{"compound": "surface reaction SiHCl3* → SiCl3* + H* on the (100) face of δ-Ni2Si (lattice axes ordered b < a < c) with Ni termination and 22.9 preadsorbed Ni per nm²", "system": "slab cell with a surface area of 1.05 nm²", "method": "harmonic transition-state theory on RPBE//rev-vdW-DF2", "remark": "an adsorbed state may be short-lived; it may split as it lands; the saddle is mainly another motion than the bond's breaking; may be too fast, as any rise to the separated fragments isn't counted", "decadic logarithm of the forward rate coefficient in s⁻¹ at 200 °C": 11.8, "decadic logarithm of the forward rate coefficient in s⁻¹ at 300 °C": 11.9, "decadic logarithm of the forward rate coefficient in s⁻¹ at 400 °C": 12.0}
{"compound": "glassy La2Si2O7", "system": "reaction Si-O + NH3 → Si-NH2 + H-O of one molecule with one Si-O bond, at one 1.64 Å bond picked for a low product, with the attacked Si bonded to 4 O, and the leaving O to 1 Si and 2 La at angles of 86° and 165° to the bond, at the transition state", "method": "r²SCAN+rVV10", "remark": "a learned potential made the glass; other bonds change too", "atoms-in-molecules (AIM) charge on the Si undergoing attack [e]": 3.16, "net atomic charge of the leaving O from Bader analysis [e]": -1.29, "net atomic charge of the molecule's N from Bader analysis [e]": -1.49, "atoms-in-molecules (AIM) net charge of the transferred hydrogen [e]": 0.47}
{"compound": "clean tantalum (110) surface", "system": "ordered monolayer of the sulfonic acid C10H5F17O3S (R-SO3H → RSO3* + ½ H2, R = 1H,1H,2H,2H-perfluorodecyl), 3.72 molecules/nm², 2 per cell", "method": "rev-vdW-DF2", "remark": "this kind of calculation missed its lab check", "ML thickness (top atom of uncoated substrate to top atom of film, leaving out H) [angstrom]": 16.4}
{"compound": "indium(III) antimonide-I", "system": "interstitial Ni atom", "method": "r²SCAN+rVV10 with HSE06 band edges", "remark": "an unsure finite-size correction; a lower state may be missing; spin-orbit coupling matters here, and is left out; less sure for a partly filled d or f shell; this method missed its lab check", "transition level ε(0/+) measured from the VBM [eV]": 0.28, "transition level ε(0/+) measured down from the CBM [eV]": 0.08}
{"compound": "reaction Hf(N(CH3)2)3(NH3)(Cp)* → Hf(N(CH3)2)2(NH3)(Cp)* + N(CH3)2* on Hf/N-terminated HfN(100)", "method": "r²SCAN+rVV10//rev-vdW-DF2", "remark": "this method puts whole depositions too far uphill", "reaction energy with each species adsorbed separately [eV]": -0.81}
{"compound": "In-Ga-Zn oxide (amorphous, 1:3:6 metal atomic ratio)", "system": "O atom (neighbours Zn at 1.92 Å (which has 4 O), Zn at 1.94 Å (5 O), Zn at 1.97 Å (5 O), Zn at 2.01 Å (5 O)), quenched structure 5, no defects, broadening of 1 eV, energy axis shifted so the ZnO peak matches experiment", "method": "r²SCAN with a full core hole", "remark": "such values missed their lab check; a learned potential made the glass", "X-ray absorption onset E_onset at the O K edge (0.25 Mb criterion) [eV]": 532.02, "O K-edge XAS centroid (528–548 eV) [eV]": 539.07, "location of the 1st of 2 maxima in the O K-edge absorption cross-section [eV]": 534.7, "O K-edge absorption peak energy (2nd of 2 peaks) [eV]": 543.6}
{"compound": "tetragonal ZrO2:Ba,Nb (P42/nmc, 3.12% Ba and 6.25% Nb relative to all cations)", "system": "zero external stress, random alloy modelled by one Zr29Nb2BaO64 SQS", "method": "r²SCAN+rVV10", "mean bond length around Nb [angstrom]": 1.942}
{"compound": "aqueous conversion of [Sn(C6H4O7)(H2O)]²⁻ (distorted seesaw, singlet, ligand bound by 1 alcohol O and 2 carboxyl O) to [Sn(C6H4O7)]²⁻ (trigonal pyramidal, singlet, ligand bound by 1 alcohol O and 2 carboxyl O)", "system": "balanced by liquid water; ligand, in any protonation state: citrate", "method": "r²SCAN-D4/SMD//B3LYP-D4 with no outer waters", "remark": "not checked against measurements", "ΔG° at 25 °C [kJ mol⁻¹]": 16.4}
{"compound": "3C-SiC", "space_group": "F-43m", "system": "Au on Si's site, 3C polytype, charge -2, spin 1/2, about Cs symmetry", "method": "DD-PBE0 on HSE06 geometries", "summed spin population Σρ(Au) [electrons]": 0.23, "summed spin population Σρ(C) [electrons]": 0.67, "summed spin population Σρ(Si) [electrons]": 0.10}
{"compound": "platinum dialuminide (PtAl2)", "space_group": "Fm-3m", "system": "W at the Pt position, chemical potentials bounded by the elemental phases or spontaneous vacancy formation, competing compounds not considered", "method": "RPBE on r²SCAN geometries", "remark": "not checked against measurements", "solution energy of W under Pt-rich conditions, relative to bulk W [eV]": 4.78, "solution energy of W under Al-rich conditions, relative to bulk W [eV]": 2.14}
{"compound": "zinc-blende gallium(III) arsenide", "system": "C at the As position neighboring an As vacancy, charge +1, spin 1/2, about Cs symmetry, nucleus: Ga with 4 As at 2.45 to 2.47 Å, 3.99 Å from the atom with the most spin", "method": "PBEsol on HSE06 geometries", "remark": "this charge is never the stable one", "spin density integrated over the atom's Voronoi cell [electrons]": 0.014}
{"compound": "amorphous In-Ga oxide (In:Ga = 1:2)", "system": "O atom (of those within 4 Å) whose 1s level changes most at an O vacancy (charge +2)", "method": "r²SCAN with a full core hole", "remark": "such values missed their lab check; a learned potential made the glass; some sites include a lasting rearrangement of the glass", "average O K-edge NEXAFS onset energy (6 sites each bonded to 2 In and 2 Ga, 0.25 Mb cross-section criterion, 1 eV broadening, aligned using the experimental ZnO peak) [eV]": 532.30, "average O K-edge NEXAFS onset energy (16 sites each bonded to 1 In and 2 Ga, 0.25 Mb cross-section criterion, 1 eV broadening, aligned using the experimental ZnO peak) [eV]": 532.28, "O K-edge XAS centroid (528–548 eV, 1 eV broadening, calibrated to the measured ZnO peak, averaged over 37 sites) [eV]": 538.63, "center of gravity of the O K-edge absorption spectrum between 528 and 548 eV (broadened by 1 eV, calibrated against the measured peak of ZnO, lowest of 37 sites) [eV]": 538.05, "highest O K-edge XAS centroid among 37 sites (528–548 eV window, 1 eV broadening, aligned to the experimental peak of ZnO) [eV]": 539.17, "O K-edge NEXAFS centroid variability between sites (1 SD, n = 37) [eV]": 0.28}
{"compound": "the aqueous cleavage of the Y-O bond of Y(OH)2(H2O)-OSi(OH)3 (a cluster model of a silicate of Y) by acid hydrolysis with H3O⁺", "system": "3 further explicit waters, etchant at 1 mol/L, hydrolysis", "method": "PBE0-D3(BJ)/SMD//B3LYP-D4", "remark": "this method missed its lab check; the change with temperature is unreliable; the metal has fewer neighbors than in many solids, so may react far more easily than its film; the metal may hold too few waters; ωB97M-V's barriers on metals are below measured ones; forms with a further bridge, which can be much lower, were left out", "log10 of the per-bond transition state theory rate in s⁻¹ at 80 °C in 1 M etchant": 6.6, "log10 of the per-bond transition state theory rate in s⁻¹ at 160 °C in 1 M etchant": 7.6}
{"compound": "polar orthorhombic (Pca21) HfO2 with Y on 3.12% of the cation sites and P on 3.12% of the cation sites", "system": "stress-free, one quasi-random Hf30YPO64 cell", "method": "HSE06 on r²SCAN+rVV10 geometries", "remark": "not checked against measurements", "computed band-gap energy (counting any defect levels) [eV]": 5.89}
{"compound": "reaction Ni(CH2CHCH2)(Cp)* → Ni(cyclo[CCHCHCHCH])(CH2CHCH2)* + H* on Ni/Si-terminated NiSi(010) (axes b < a < c)", "method": "r²SCAN+rVV10//rev-vdW-DF2", "remark": "the same calculation in rev-vdW-DF2 missed its lab check; the barrier may be far too high, as the path may not begin at the reactant's lowest pose", "activation energy (Ea) relative to the adsorbed reactant state [eV]": 1.31, "ETS relative to the gas-phase reactant [eV]": -1.78}
{"compound": "wurtzite ZnO(10-10) hydroxylated to 3.0 terminal and 3.0 bridging OH plus 3.0 adsorbed H2O per nm²", "system": "N atom (in C8H25HfN4; bonded to H, 2 C and Hf; donating an H bond to O) of reacted Hf(NMe2)4 (turned into C8H25HfN4 (with H from the slab, on O)), adsorption density 0.75 nm⁻²", "method": "HSE06 ΔSCF on r²SCAN+rVV10 geometries", "remark": "not checked against measurements; other products may be lower", "N 1s BE shift from N attached to 2 C and one Hf in TDMAHf vapor [eV]": 1.26}